DFT results

BaSnO3 (010) (#15), 10.4 Å film
functional: r2SCAN meta-GGA
mean nearest-neighbor separation: 2.091 Å
distance between the top and bottom atomic planes of the slab: 9.069 Å
minimum distance between any two atoms: 1.953 Å

Sc2HfZn6 (10-10) (#191), 19.3 Å film
functional: r2SCAN meta-GGA
mean nearest-neighbor separation: 2.627 Å
distance between the top and bottom atomic planes of the slab: 17.26 Å
minimum distance between any two atoms: 2.456 Å

Pb2SeTe (I41/amd), (100) surface, 9.4 Å film
functional: HSE06 hybrid DFT
mean nearest-neighbor separation: 3.056 Å
distance between the top and bottom atomic planes of the slab: 6.428 Å
minimum distance between any two atoms: 2.969 Å

Ti5Sb3 (101) (#140), 9.6 Å film
functional: r2SCAN meta-GGA
mean nearest-neighbor separation: 2.740 Å
distance between the top and bottom atomic planes of the slab: 8.164 Å
minimum distance between any two atoms: 2.684 Å

Mn6Co5Ge (010) (#65), 18.1 Å film
functional: DFT (PBEsol)
mean nearest-neighbor separation: 2.416 Å
distance between the top and bottom atomic planes of the slab: 16.25 Å
minimum distance between any two atoms: 2.308 Å

KCaBiI6 (11-20) (#149), 3.9 Å film
functional: HSE06 hybrid DFT
mean nearest-neighbor separation: 2.996 Å
distance between the top and bottom atomic planes of the slab: 3.694 Å
minimum distance between any two atoms: 2.896 Å

NbPt, (100)-oriented slab, about 9 Å thick, with Ti for the outermost Nb
functional: DFT (PBEsol)
mean nearest-neighbor separation: 2.681 Å
thickness between the outermost atoms: 6.794 Å
separation between a replacement atom and the closest atom in the rest of the thin film: 2.675 Å

Mg2Ir3Sb, (10-10)-oriented slab, about 8 Å thick (on the ordered crystal's own axes), with In for the outermost Mg
functional: DFT (PBEsol)
mean nearest-neighbor separation: 2.603 Å
thickness between the outermost atoms: 6.876 Å
separation between a replacement atom and the closest atom in the rest of the thin film: 2.690 Å

NbAu2 (11-20) (#191), 11.6 Å film
functional: r2SCAN meta-GGA
mean nearest-neighbor separation: 2.711 Å
distance between the top and bottom atomic planes of the slab: 9.558 Å
minimum distance between any two atoms: 2.652 Å

NiNb2S4Se2 (#12), two-dimensional crystal, 1 layer
functional: r2SCAN+D3(BJ)
mean nearest-neighbor separation: 2.344 Å
thickness between the outermost atoms: 3.417 Å
a: 3.319 Å
unit-cell edge length b: 17.89 Å

Zr3Ti3SiAs2 (10-10) (#189), 17.9 Å film
functional: r2SCAN meta-GGA
mean nearest-neighbor separation: 2.649 Å
distance between the top and bottom atomic planes of the slab: 16.61 Å
minimum distance between any two atoms: 2.521 Å

UHg2 (P6/mmm), (10-10) surface, 17.6 Å film
functional: DFT (PBEsol)
mean nearest-neighbor separation: 2.942 Å
distance between the top and bottom atomic planes of the slab: 16.36 Å
minimum distance between any two atoms: 2.929 Å

Ba2HfS2Se2 (100) (#139), 7.4 Å film
functional: HSE06 hybrid DFT
mean nearest-neighbor separation: 2.743 Å
distance between the top and bottom atomic planes of the slab: 5.337 Å
minimum distance between any two atoms: 2.378 Å

ScSbTe (010) (#62), 8.1 Å film
functional: r2SCAN meta-GGA
mean nearest-neighbor separation: 2.904 Å
distance between the top and bottom atomic planes of the slab: 7.018 Å
minimum distance between any two atoms: 2.844 Å

LiAuS2 (C2/m), (100) surface, 10.1 Å film
functional: HSE06 hybrid DFT
mean nearest-neighbor separation: 2.389 Å
distance between the top and bottom atomic planes of the slab: 8.446 Å

Mo2C (010) (#58), 10.4 Å film
functional: r2SCAN meta-GGA
mean nearest-neighbor separation: 2.077 Å
distance between the top and bottom atomic planes of the slab: 9.012 Å
minimum distance between any two atoms: 2.020 Å